compound	space group	system	functional	remark	result
monoclinic ZrO2	P2_1/c	Te on the O site, at the O site with 4 Zr neighbors (average distance 2.21 Å), spin moment 1 μB in the +3 charge state and 0 μB in the +2 charge state, with the +2 charge state in a metastable structure	HSE06	it has rearranged away from the named sites; one charge is never the lowest (negative U)	ε(3+/2+) − Ev 2.45 eV; Ec − ε(3+/2+) 2.84 eV
HfO2	P4_2/nmc	Ni interstitial	G0W0@r2SCAN + r2SCAN relaxation energies	a lower state may be missing; less sure for a partly filled d or f shell; a charge may not be stable; the host's gap may be too narrow; not converged with the cell's size; not checked against measurements	ε(4+/3+) − Ev 1.91 eV
cubic Sc2O3	-	C interstitial	DD-RSH-CAM	a lower state may be missing; the host's gap may be too wide; this method missed its lab check	ε(4+/2+) − Ev 3.67 eV; Ec − ε(4+/2+) 3.61 eV; ε(2+/+) − Ev 4.30 eV; Ec − ε(2+/+) 2.98 eV; ε(+/0) − Ev 4.86 eV; Ec − ε(+/0) 2.42 eV
O-site N dopant in low-density a-InGaZnO4 (5.53 g/cc)	-	site average	HSE06	a learned potential made the glass; not checked against measurements, and a related check on crystals missed	ε(+/−) − Ev 1.63 eV